Simulation summary

compound & symmetry & case & theory & H···O distance to the nearest acceptor that the O–H bond points toward [Å] & D···A distance (O–H···O, nearest acceptor faced by the bond) [Å] & ∠O–H···O (nearest acceptor faced by O–H) [°] \\
\hline
monoclinic hafnium(IV) oxide & P2_1/c & H-La pair (H(i)–La(Hf)), charge +1, C1 symmetry, atom: the defect's H, with 1 O, 1 Hf and 1 La as neighbours & DFT (r2SCAN) & 1.84 & 2.51 & 123 \\